Simulation summary

We ran r2SCAN on Mg3TiO4 [Pm-3m] and found that its density is 3.98 g/cm^3, its signed distance to the hull of all other phases (positive above) is 183 meV atom⁻¹, its E_coh per atom is 5.40 eV per atom and its density of states at the Fermi level is 0.14 per eV per atom.

When W12CrSc11O48 [P2/m, no. 10] is calculated with r2SCAN+U, the maximum on-site magnetic moment is 2.49 μ_B, the μ_0M_s is 0.00 T and the energy of the lowest non-ferromagnetic order relative to the ferromagnetic state is -1 meV per magnetic atom.

When Ca5Si2N6 [C2/c] is calculated with HSE06, the computed Eg is 3.34 eV.

When Cu8Ti15SiO40 [P1] is calculated with HSE06 (remark: the magnetic order is undecided), the maximum on-site magnetic moment is 0.76 μ_B, the μ_0M_s is 0.00 T and the energy of the lowest non-ferromagnetic order relative to the ferromagnetic state is -7 meV per magnetic atom.

We ran the study of a defect (r2SCAN+rVV10, against HSE06's band edges) on a substitutional iron impurity at the antimony site in BiSb7Te12 [C2/m, no. 12] and found that its defect formation energy E_f (EF at midgap, most favorable chemical potentials) is 0.37 eV.

We ran r2SCAN on Ti2BN [Cmcm] and found that its E_form is -1.45 eV per atom.

We ran r2SCAN on TaNbC2 [R-3m] and found that its E_form is -0.67 eV per atom.

When Fe2Te4O11 [P21/c] is calculated with r2SCAN+U, the G is 31 GPa and the Young's modulus of elasticity is 73 GPa.